{"formula": "Co diffusion along the Σ7 (21-30)[0001] symmetric tilt grain boundary in hcp Ru", "xc": "RPBE", "remark": "the same calculation in r2SCAN missed its lab check; may depend on the cell's width", "Co interstitial/interstitialcy migration energy, [0001] direction [eV]": 1.43, "Co interstitial/interstitialcy migration energy, [4-510] direction [eV]": 3.35}